When HfO6S2Zr3 [Pcca] is calculated with HSE06, the computed least direct gap is 2.01 eV.